Calculated properties

r2SCAN ΔSCF on r2SCAN+rVV10 geometries run on hydroxylated monoclinic ZrO2(-111), with 2.3 terminal OH, 2.3 bridging OH and 2.3 H2O per nm², surface Zr atom (bonded to 6 O, and to N of the adsorbate; 1.9 Å below the adsorbate-free surface's top heavy atom) beside the adsorbed product of the step O-H* + Hf(NEtMe)4 → O-Hf(NEtMe)3* + HNEtMe, coverage 0.75 per nm² (remark: its lab check passed, but had no case like this; the product may have lower forms; less sure for a transition metal in a compound) finished: core-level Zr 3d5/2 binding-energy shift (relative to the substrate's own line) = 0.00 eV, initial-state part of the Zr 3d5/2 shift (relative to the substrate's own line) = 0.08 eV, final-state (screening) part of the Zr 3d5/2 shift (relative to the substrate's own line) = -0.08 eV